Computed values

Crystal, Space group, System, Method, Surface formation energy [J/m^2]
Zr2CN(11-20), "R-3m, rhombohedral", 4.9 Å film, DFT (PBEsol), 3.34
Sr2HfZrO6(100), "I4/m, tetragonal", 5.8 Å film, SevenNet-l3i5 (machine-learned potential), 0.94